harmonic transition-state theory on rev-vdW-DF2 run on the reaction Ru(Me-amd)* → Ru(CH3NC(CH3)NCH2)* + H* on Al/Ru-terminated RuAl(110), Me-amd: N,N'-dimethylacetamidinate (remark: this method missed its lab check on barriers) finished: log10 of the forward rate constant in s⁻¹ at 200 °C = 6.7, log10 of the forward rate constant in s⁻¹ at 300 °C = 7.3, log10 of the forward rate constant in s⁻¹ at 400 °C = 7.8, common logarithm of the rate constant of the back reaction in s⁻¹ per site, at 300 °C and unit coverages = 4.0